* gaseous MoF3Cl2: PBE0-D3(BJ) permanent dipole moment 0.40 D, HOMO energy level -7.98 eV, calculated HOMO–LUMO gap 3.08 eV, ZPVE 25.5 kJ/mol, S°(298 K) 383 J/(mol K), harmonic wavenumber of the most intense infrared absorption 736 cm-1